Calculated properties

ScOBr (space group Pmmn, orthorhombic), ultrathin sheet, 3-layer | DFT (LDA) | calculated smallest direct gap 3.188 eV
In3FeIr4O14 (space group R-3m) | PBEsol+DMFT | largest lasting moment of a d shell in the paramagnet 4.702 μB | largest instantaneous moment of a d shell 4.736 μB
In6Al2N5P3 (space group Cm, monoclinic), neutral phosphorus vacancy (site 2 of 3), vs. pure elements, 32 atoms/cell | DFT (LDA) (remark: doubtful: it includes the strain energy of another functional's geometry) | formation energy 1.36 eV
Ca4PBr5 (space group C2/m), Sb substituting for P, 1 in 4 | hybrid DFT (HSE06) | calculated widest gap near the Fermi level 2.752 eV | calculated gap between filled and empty levels 2.752 eV
LiRh4ZnGa2 (space group P4/mmm) | PBEsol+DMFT | largest lasting moment of a d shell in the paramagnet 0.060 μB | largest instantaneous moment of a d shell 1.134 μB | mass enhancement of the quasiparticles 1.138
FePt4 (space group I4/m) | DFT-PBEsol | transverse speed of sound in a polycrystal 2.118 km/s | elastic Debye temperature 290.9 K
La3Ga3Ge (space group Imm2, orthorhombic), (010) surface plane, slab thickness = 8.8 Å | hybrid DFT (HSE06) | work function 3.40 eV
K2SnSeTe (space group P21/m, monoclinic) | DFT (r2SCAN) | hole mass (harmonic mean over directions) 0.444 m_e
Ga2AlP2As (space group Pmm2, orthorhombic), neutral gallium vacancy (site 4 of 4), vs. pure elements, 24 atoms/cell | DFT-PBEsol | formation energy 4.38 eV
NbCo5 (space group F-43m, cubic), neutral boron at an interstitial site, 24-atom simulation cell, Nb-rich chemical potentials | DFT (r2SCAN) (remark: doubtful: it includes the strain energy of another functional's geometry) | formation energy 1.00 eV
gamma-TiAl, tin dopant on a titanium site, 1/16 substitution | DFT (r2SCAN) | lattice constant a 2.822 Å | lattice constant c 4.085 Å | mean distance from the doped site to its 12 nearest neighbours 2.876 Å | change in volume per atom 1.298 %
Pt2Pd8Sn (space group C2/m), (001) surface, 11.9 Å film | MACE-MPA-0 (machine-learned potential) | surface energy 1.80 J/m²